DFT results

* In4Sc4Cd4O15N (No. 160): DFT (PBEsol) highest spin magnetic moment among all atomic sites 0.543 Bohr magnetons
* 1T-Li2MnO2, (0001) slab, 10.5 Å film: PW91 highest spin magnetic moment among all atomic sites 4.507 Bohr magnetons
* ordered CrBr1.5Cl1.5, free-standing 2D crystal: DFT (PBEsol) highest spin magnetic moment among all atomic sites 2.659 Bohr magnetons
* chalcopyrite AgGaS2 (I-42d), neutral Ag vacancy, 32-atom cell: LAK highest spin magnetic moment among all atomic sites 0.053 Bohr magnetons
* ordered InP0.5As0.5 (No. 115), neutral V(In) center, 32-atom cell: hybrid DFT (HSE06) highest spin magnetic moment among all atomic sites 0.231 Bohr magnetons
* HfVO4 (hafnium vanadium oxide) (No. 7), (010) slab, 14.8 Å film: PW91 highest spin magnetic moment among all atomic sites 1.046 Bohr magnetons
* Li2HfWO6 (R3), Sc substituting for Hf, 1 in 4: DFT (PBE) highest spin magnetic moment among all atomic sites 0.113 Bohr magnetons
* Al4PAs2Sb (Pmm2), neutral Sb vacancy, 32-atom cell: DFT (r2SCAN) (remark: doubtful: the result may have an error that comes from the set-up or the analysis) highest spin magnetic moment among all atomic sites 0.063 Bohr magnetons
* CdNiCl4 (C2/m): HSEsol highest spin magnetic moment among all atomic sites 1.688 Bohr magnetons
* Cr2SOBr2, sheet: DFT (r2SCAN) highest spin magnetic moment among all atomic sites 3.044 Bohr magnetons
* cubic Laves phase CeAl2, neutral V(Ce) center, 24-atom cell: DFT (PBEsol) highest spin magnetic moment among all atomic sites 0.658 Bohr magnetons
* NiAs-type CrTe (No. 194), (11-20) slab, 8.1 Å film: HSE03 highest spin magnetic moment among all atomic sites 4.007 Bohr magnetons
* In2GaP2As (Imm2), neutral As interstitial, 30-atom cell: revPBE highest spin magnetic moment among all atomic sites 0.135 Bohr magnetons
* Pb2ZrTiO6 (lead zirconium titanium oxide) (No. 25), N(O) center (next to 2 Zr), 16.7% N: DFT (PBE) (remark: doubtful) highest spin magnetic moment among all atomic sites 0.244 Bohr magnetons
* MnBiRu2O6 (manganese bismuth ruthenium oxide) (No. 146): DFT (PBEsol) highest spin magnetic moment among all atomic sites 2.721 Bohr magnetons
* GeCr2SiTe6 (No. 146), free-standing 2D crystal, 1 layer: HSEsol highest spin magnetic moment among all atomic sites 3.299 Bohr magnetons